{"formula": "ZrO₂ (zirconium oxide)", "sg": "Pca2₁", "xc": "r²SCAN", "d_h [pC/N]": 8.6, "minimum principal piezoelectric strain coefficient for a field along the polar axis [pC/N]": 1.9, "largest shear piezoelectric strain constant [pC/N]": 8.7, "maximum thickness-shear electromechanical coupling coefficient k² [%]": 2.5}